First-principles data

Co3GaAl2 (space group P4/mmm) by r2SCAN meta-GGA -> occupation n_3d per Co atom 8.0, centre of gravity of the occupied Co 3d states with respect to the Fermi energy -2.10 eV, occupation n_4s per Ga atom 1.0, centre of gravity of the occupied Ga 4s states with respect to the Fermi energy -7.98 eV, occupation n_4p per Ga atom 2.4, centre of gravity of the occupied Ga 4p states with respect to the Fermi energy -4.75 eV
ordered Sn0.25Ge0.75Se (space group Pmn2_1) by r2SCAN + SOC -> r2SCAN+SOC band gap 0.43 eV